Simulation summary

formula; system; method; remark; binding constant expressed as log10 K at 25 °C
aqueous reaction [Ga(C2O4)2(H2O)2]⁻ + C2O4²⁻ → [Ga(C2O4)3]³⁻ + 2 H2O; ligand, in any protonation state: oxalate; LC-ωPBE-D3(BJ)/SMD//B3LYP-D4 with no outer waters; "the same calculation in ωB97M-V/SMD missed its lab check; the method's mean absolute error on like measurements is 10.4 log units"; 15.6
aqueous reaction [Ga(C3H2O4)2(H2O)2]⁻ + C3H2O4²⁻ → [Ga(C3H2O4)3]³⁻ + 2 H2O; ligand, in any protonation state: malonate; ωB97M-V/C-PCM//B3LYP-D4 with no outer waters; the same calculation in ωB97M-V/SMD missed its lab check; 17.1